First-principles data

When conversion of surface-bound cyclo[CH2CHCHCHCHCHCHCH] to cyclo[CCHCH2CHCHCHCHCH] by O adatoms, with OH* as co-product, on Rh(100) is calculated with harmonic transition-state theory on optB88-vdW//rev-vdW-DF2 (remark: the same calculation in rev-vdW-DF2 missed its lab check on barriers), the log10(k_f/s⁻¹) at 200 °C, per site at unit coverages is 2.3, the log10(k_f/s⁻¹) at 300 °C, per site at unit coverages is 4.0, the log10(k_f/s⁻¹) at 400 °C, per site at unit coverages is 5.3 and the log10 of the backward rate constant in site⁻¹ s⁻¹ at 300 °C and unit coverages is 6.3.

When the surface reaction HCOOH(ads) → HCO(ads) + OH(ads) on CO-covered Mo(321) (9.0 CO per nm²) (1.11 nm² cell) is calculated with harmonic transition-state theory on optB88-vdW//rev-vdW-DF2 (remark: the same calculation in rev-vdW-DF2 missed its lab check on clean surfaces' barriers; the surface itself rearranges; the layer has a lower arrangement that the search missed; the barrier may be too high, as the path starts above the reactants' lowest state; the layer rearranges into a higher form than its reference, and a lower one may exist; the search may have missed a lower arrangement of the layer), the log10(k_f/s⁻¹) at 200 °C is 10.1, the log10(k_f/s⁻¹) at 300 °C is 10.5 and the log10(k_f/s⁻¹) at 400 °C is 10.8.

When NH2NH* → NH2N* + H* on Ir(100) is calculated with harmonic transition-state theory on rev-vdW-DF2 (remark: this method missed its lab check on barriers), the log10(k_f/s⁻¹) at 200 °C is 4.7, the log10(k_f/s⁻¹) at 300 °C is 6.4, the log10(k_f/s⁻¹) at 400 °C is 7.7 and the log10 of the backward rate constant in site⁻¹ s⁻¹ at 300 °C and unit coverages is 2.7.

We ran harmonic transition-state theory on RPBE//rev-vdW-DF2 on the reaction Ru(dmbd)(CO)3* → Ru(CO)3* + dmbd* on Ru(0001) precovered with 10.1 H per nm² (1.59 nm² cell, dmbd: 2,3-dimethylbutadiene) (remark: a ligand is bound by another atom than usual; the search may have missed a lower arrangement of the layer; a lower path may have been missed; only an estimate, as no saddle converged; may be too fast, as any rise to the separated fragments isn't counted) and found that its log10(k_f/s⁻¹) at 200 °C is 10.8, its log10(k_f/s⁻¹) at 300 °C is 11.4 and its log10(k_f/s⁻¹) at 400 °C is 11.9.

We ran harmonic transition-state theory on r2SCAN+rVV10//rev-vdW-DF2 on the elementary step AlH3I* → AlH2I* + H* on the Al/Cu-terminated θ-CuAl2(101) surface (remark: the same calculation in rev-vdW-DF2 missed its lab check on barriers; no saddle was found on the path) and found that its log10(k_f/s⁻¹) at 200 °C is 11.2, its log10(k_f/s⁻¹) at 300 °C is 11.6, its log10(k_f/s⁻¹) at 400 °C is 11.9 and its log10 of the backward rate constant in site⁻¹ s⁻¹ at 300 °C and unit coverages is 9.3.

When the reaction CNH* → CN* + H* on Al-terminated D023-ZrAl3(110) is calculated with harmonic transition-state theory on RPBE//rev-vdW-DF2, the log10(k_f/s⁻¹) at 200 °C is 6.2, the log10(k_f/s⁻¹) at 300 °C is 7.5, the log10(k_f/s⁻¹) at 400 °C is 8.4 and the log10 of the backward rate constant in site⁻¹ s⁻¹ at 300 °C and unit coverages is -0.3.

We ran harmonic transition-state theory on rev-vdW-DF2 on the reaction SiH3N(CH3)2* → SiH2N(CH3)2* + H* on Si-terminated tetragonal MoSi2(112) precovered with 3.6 (Cp) per nm² (1.65 nm² cell) (remark: this method missed its lab check on clean surfaces' barriers; the layer rearranges into a higher form than its reference, and a lower one may exist; the search may have missed a lower arrangement of the layer; may be too fast, as any rise to the separated fragments isn't counted) and found that its log10(k_f/s⁻¹) at 200 °C is -1.6, its log10(k_f/s⁻¹) at 300 °C is 0.4, its log10(k_f/s⁻¹) at 400 °C is 1.9 and its log10(s_r) at 300 °C, with s_r the reactive sticking coefficient without blocking by the layer is -13.0.

When the reaction HfHCpN* → HfH(Cp)* + N* on Hf/N-terminated HfN(100) is calculated with harmonic transition-state theory on rev-vdW-DF2 (remark: this method missed its lab check on barriers), the log10(k_f/s⁻¹) at 200 °C is -17.4, the log10(k_f/s⁻¹) at 300 °C is -12.1, the log10(k_f/s⁻¹) at 400 °C is -8.4 and the log10 of the backward rate constant in site⁻¹ s⁻¹ at 300 °C and unit coverages is 10.0.

We ran harmonic transition-state theory on optB88-vdW//rev-vdW-DF2 on the reaction cyclo[CH(Si)CHCHCHCH]* → (Cp)* + Si* on Si-terminated HfSi(210) (axes b < c < a) (remark: the same calculation in rev-vdW-DF2 missed its lab check on barriers; the barrier may be too low, as DFT didn't follow the whole path) and found that its log10(k_f/s⁻¹) at 200 °C is 10.6, its log10(k_f/s⁻¹) at 300 °C is 11.0, its log10(k_f/s⁻¹) at 400 °C is 11.4 and its log10 of the backward rate constant in site⁻¹ s⁻¹ at 300 °C and unit coverages is 3.4.